DFT results

SiO2(101) (α-cristobalite, 4.9 single silanols/nm²), reaction Zr-O-H* + Ti(OMe)4 → Zr-O-Ti(OMe)3* + MeOH (next cycle's ligand exchange; following O-H* + ZrCl4 → O-ZrCl3* + HCl and then O-ZrCl3* + H2O → O-ZrCl2(OH)* + HCl and then O-ZrCl2(OH)* + H2O → O-ZrCl(OH)2* + HCl and then O-ZrCl(OH)2* + H2O → O-Zr(OH)3* + HCl; the grafted Zr is bonded to one O and one OH of the surface), 1.63 nm² cell
functional: HSE06-D3(BJ)//r2SCAN+rVV10
remark: r2SCAN+rVV10 missed its lab check on barriers
forward barrier from the adsorbed state: 0.84 eV
energy of the transition state with respect to the infinitely separated reactants: -1.13 eV
back-reaction barrier from the surface-bound products: 0.84 eV
overall barrier for reaction and desorption, taken as the largest uphill energy difference from any earlier to any later state: 1.14 eV

Si0.5Ge0.5(100) (2×1) reconstruction with one Cl on each atom of the dimers, etch step Cl(g) → Cl (on its neighbour Si), with none of the surface's bonds parted (the first reaction of Cl• near the Si-Si back bond of (*GeCl)(*Si)2SiCl), near the site: one Si atom starts bonded to Si at 2.35, Ge at 2.38, Ge at 2.40, Ge at 2.40 Å, 1.22 nm² cell
functional: rev-vdW-DF2//r2SCAN+rVV10
remark: r2SCAN+rVV10 missed its lab check on barriers; another bond may react more easily; its electronic state is in doubt; one random arrangement of the alloy; semilocal DFT tends to lower or remove radicals' barriers; the etchant has already bound at the start; the saddle may be that of another motion
activation barrier relative to the initial state: -0.01 eV

Si(001) 2x1 (rest of the surface covered with Cl), reaction I* + H* → HI(g) (recombinative desorption) at the two atoms of one dimer (Si-I and Si-H), 2.36 nm² cell
functional: RPBE//r2SCAN+rVV10
remark: r2SCAN+rVV10 missed its lab check on barriers; the saddle may be that of another motion
activation energy: 2.23 eV
back-reaction barrier from the surface-bound products: 0.07 eV
overall barrier for reaction and desorption, taken as the largest uphill energy difference from any earlier to any later state: 2.31 eV